First-principles data

hexagonal Cl1 In1 K6 Te4 (P63mc), Sb_{Te} (4-fold site), site fraction 1/8
functional: DFT-r2SCAN
substitutional energy: 2.27 eV

B2 cobalt monosilicide, Re_{Co}, site fraction 1/16
functional: DFT-r2SCAN
substitutional energy: 0.57 eV

monoclinic Ag2 S1 Sn1 Te3 Zn1 (Cm), I_{Te} (site 2 of 2), site fraction 1/12
functional: DFT-HSE06
remark: doubtful: it includes the strain energy of another functional's geometry
substitutional energy: 0.29 eV

tetragonal Ir2 Se4 Zn1 (I41/amd), S_{Se}, site fraction 1/16
functional: DFT-HSE06
remark: doubtful: it includes the strain energy of another functional's geometry
substitutional energy: -0.07 eV